Calculated properties

Mn4FeCo2 (P4/nmm)
functional: r²SCAN
atomic volume: 12.7 Å^3/atom

aluminum ruthenium oxide (AlRuO₄) (I4₁md)
functional: a learned potential
energy difference E(lowest other structure found) − E(crystal) with both relaxed by an ML potential instead of DFT: 10 meV/atom